Calculated properties

- NiSn3 in P63/m: r2SCAN+rVV10 (remark: doubtful: it includes the strain energy of another functional's geometry) formation enthalpy 0.01 eV atom⁻¹